First-principles data

Compound	Space group	Case	Method	Remark	Result
one H2 molecule on free-standing graphene with a six-atom hole (one ring)	-	dissociated and chemisorbed	r²SCAN+rVV10	one such state, which may not be the lowest	net spin moment 0.00 μB; size of the largest atomic moment that opposes the main one (in its PAW sphere) 0.57 μB; size of the largest atomic moment (in its PAW sphere) 0.57 μB
molybdenum cluster (n = 6) on a bare RuO₂(110) substrate	-	unreacted with the surface	PBEsol	the same calculation in r2SCAN+rVV10 missed its lab check; a larger cell may hold a lower, longer shape; rests on an intact structure that is metastable against reacting with the surface; the slab's magnetism may be an artefact; the flat form may be barely stable, or a saddle; the heaped form may be barely stable, or a saddle; the flat form isn't level	energy of the heaped or upright form less the flat-lying form 0.09 eV
a-In-Zn-O (cation ratio In:Zn = 1:1)	-	Zn atom (neighbours O at 1.87, 1.90 and 2.03 Å; nearest metal In at 2.80 Å; 1.8 Å from the defect) at an O vacancy (charge +1; the missing O was bonded to 1 In and 2 Zn; nearest metals Zn at 1.8 Å, In at 2.0 Å, Zn at 2.3 Å, Zn at 3.4 Å and Zn at 3.5 Å)	r2SCAN	a learned potential made the glass; this form is never the stable one in HSE06	net s spin on the atom (in its PAW sphere) 0.025 electrons; net p spin on the atom (in its PAW sphere) 0.043 electrons; net d spin on the atom (in its PAW sphere) 0.018 electrons
β-Ga2O3	C2/m	Li on Ga's site next to Li on Ga's site, in its lowest form at each charge	r2SCAN	not checked against measurements	lowest principal value of the elastic dipole (positive if it expands the crystal) (charge 0) -5.5 eV; middle principal value of the elastic dipole (positive if it expands the crystal) (charge 0) 5.1 eV; highest principal value of the elastic dipole (positive if it expands the crystal) (charge 0) 19.2 eV
Ru(0001) with a quarter monolayer of atomic oxygen adsorbed at hcp hollows in a (2×2) arrangement	-	surface Ru atom (bonded to O and 9 Ru, and to N of the adsorbate; 1.1 Å below the adsorbate-free surface's top heavy atom; one of 2 alike) beside adsorbed atomic N, areal coverage of 0.99 per square nanometer	r²SCAN+rVV10	-	bond length Ru-O 2.04 Å; shortest bond length Ru-Ru 2.61 Å; longest bond length Ru-Ru 2.85 Å; bond length Ru-N (to the adsorbate) 1.94 Å
B4 ZnO	-	Pt_{Zn} center, charge +1, spin 1/2, about Cs symmetry, nucleus: Zn with 4 O at 1.95 to 2.03 Å, 3.07 Å from the atom with the most spin	PBEsol on HSE06 geometries	rough, as it's sensitive to the k-mesh; the isotropic part lacks core polarization	isotropic ⁶⁷Zn hyperfine coupling a -1.65 MHz; axial ⁶⁷Zn hyperfine coupling b (A∥ = a + 2b) 0.30 MHz
hexagonal SiC	P6₃mc	4H phase, sheared along [11̄00] on (0001), remaining stresses zero	r2SCAN	-	strain normal to the plane (at 21% shear strain) 0.6 %; strain normal to the plane (at 24.5% shear strain) 0.6 %; strain normal to the plane (at 28% shear strain) 0.6 %; strain normal to the plane (at 28.9% shear strain) 0.6 %; strain normal to the plane (at 29.3% shear strain) 0.6 %
balanced reaction 2 Ni(CO)₄ + 3 SiH₂I₂ → Ni₂Si + 2 SiHI₃ + 8 CO + 2 H₂ (solid Ni₂Si, all other species gaseous)	-	-	CCSD(T) with measured sublimation enthalpies and rev-vdW-DF2's formation energy of the solid	-	reaction enthalpy at 298 K 1.80 eV
anatase TiO2 with 1 Si for Ti in 8 formula units	-	(001) film at -2% biaxial strain, space group P-42m	r²SCAN+rVV10	not checked against measurements; its symmetry isn't settled	share of O in the valence band edge 0.95; share of Ti in the valence band edge 0.05; share of Ti in the conduction band edge 0.98
the gas-phase ion-pair formation e⁻ + CF3CH2CF3 → CF3CH2CF2⁺ + F⁻ + e⁻	-	parent molecule: 1,1,1,3,3,3-hexafluoropropane	r²SCAN-D4//ωB97X-D3(BJ)	not checked against measurements	thermochemical threshold energy at 0 K 10.23 eV
amorphous In-Ga-Zn oxide (In:Ga:Zn = 5:1:6)	-	O atom (neighbours Zn at 1.90 Å (which has 3 O), In at 2.18 Å (5 O), In at 2.20 Å (5 O), In at 2.39 Å (6 O); 2.73 Å from the defect) at interstitial H (charge 0; as H on metal; nearest metals Zn at 1.7 Å, Zn at 1.8 Å, Ga at 2.9 Å, In at 3.0 Å and Zn at 3.1 Å)	r2SCAN	a learned potential made the glass; the structure isn't a minimum in HSE06; this form is never the stable one in HSE06	isotropic ¹⁷O hyperfine coupling -7.6 MHz; principal ¹⁷O hyperfine value (smallest in size) 5.8 MHz; principal ¹⁷O hyperfine value (middle in size) 5.9 MHz; principal ¹⁷O hyperfine value (largest in size) -34.7 MHz
OH-terminated amorphous SiO₂ (4.1 OH nm⁻²)	-	etch step (*O)SiF3 + H2O(g) + H2O(g) → *OH + H2O(g) + SiF3(OH)(g) (H2O breaking the last Si-O back bond, with a second H2O as the proton's relay; once the site has reacted with 2 HF), reaction site: Si, initial bonds to F: 1.56, 1.57 and 1.57 Å, to O: 1.60 Å, bond broken: 1.60 Å, cell area: 1.45 nm²	HSE06-D3(BJ)//r²SCAN+rVV10 with a ωB97M-V cluster correction	not checked against measurements; one patch of a glass that a learned potential made; one site of one small amorphous model; the surface is metastable, as it has a lower form	co-adsorption energy of both molecules before reaction (negative if bound) -1.21 eV; reaction energy (from the separated reactants to the separated products) 0.16 eV; reaction energy (from the separated reactants to the adsorbed products, before desorption) -0.73 eV; desorption energy of both gaseous products 0.89 eV